First-principles data

Formula	Space group	Theory	Remark	Formation energy from the elements [eV/atom]	experimental value
Zr$_2$PdAl	P4/mmm	LDA	doubtful: it includes the strain energy of another functional's geometry	-0.56	-
TiPd4	I4/m	r2SCAN+SOC	-	-0.49	-
Zr$_3$TaSe$_8$	R$\bar{3}$m	r2SCAN+rVV10	-	-1.38	-
Sc$_8$Co$_6$GaGe	I4/mmm	r²SCAN	doubtful: it includes the strain energy of another functional's geometry	-0.43	-
TaNbPd12Zn2	I4/mmm	HSE	-	-0.61	-
Ba3Ca3As2P4	P-62m	GGA-PBEsol	-	-1.07	-
WRu$_3$Si$_2$	P4/mmm	LDA	doubtful: it includes the strain energy of another functional's geometry	-0.47	-
Hf$_2$Pd$_3$Ag	P4mm	GGA-PBEsol	-	-0.67	-
PtS	P42/m	WC	doubtful: it includes the strain energy of another functional's geometry	-0.42	PtS (cooperite, P42/mmc): formation enthalpy = -81.6 kJ/mol, or -0.423 eV/atom
Ta2W4Mo	Cm	PET-OMat-S (machine-learned potential)	-	-0.08	-
Ag2Au6Sn	Immm	GGA-PBEsol	-	-0.06	-
CeH₂P₂O₆	P-3m1, trigonal	TM	doubtful: it includes the strain energy of another functional's geometry	-2.14	-
Cd2Ge2P3As	C2	LDA	doubtful: it includes the strain energy of another functional's geometry	-0.07	-
TaIrGe	Pnma	LDA	doubtful: it includes the strain energy of another functional's geometry	-0.47	-
CoRuP$_2$	P2$_1$/m	optPBE-vdW	doubtful: it includes the strain energy of another functional's geometry	-0.50	-
YIn$_2$Sc$_3$Pd$_6$	Immm	vdW-DF-cx	doubtful: it includes the strain energy of another functional's geometry	-0.82	-